Formula & Space group & Theory & Result \\
\hline
Sr2HgOsO6 & R3, #146 & DFT-r2SCAN & absolute value of eQV_zz/h at the osmium nucleus 436 MHz; highest Os NQR frequency 246 MHz \\
CoIr3 & P63/mmc, #194 & DFT-r2SCAN & absolute value of eQV_zz/h at the iridium nucleus 31.8 MHz; highest Ir NQR frequency 16.4 MHz \\
Cs2HgH2Br6 & C2/m, #12 & r2SCAN+rVV10 & absolute value of eQV_zz/h at the mercury nucleus 337 MHz; highest Hg NQR frequency 169 MHz \\
Ti4TaIr & C2/m & DFT-r2SCAN & absolute value of eQV_zz/h at the iridium nucleus 134 MHz; highest Ir NQR frequency 70.5 MHz \\
Zr2AuGa2 & P4/mbm & DFT-r2SCAN & absolute value of eQV_zz/h at the gold nucleus 83.3 MHz; highest Au NQR frequency 41.6 MHz \\
Sr2PdPt4Sb3 & P-4m2, #115 & DFT-r2SCAN & absolute value of eQV_zz/h at the palladium nucleus 8.68 MHz; highest Pd NQR frequency 2.61 MHz \\
Li2IrO4 & C2/m, #12 & DFT-r2SCAN & absolute value of eQV_zz/h at the iridium nucleus 188 MHz; highest Ir NQR frequency 101 MHz \\
Sr2Ir2ZnGa & Ibam, #72 & DFT-r2SCAN & absolute value of eQV_zz/h at the iridium nucleus 34.8 MHz; highest Ir NQR frequency 19.9 MHz \\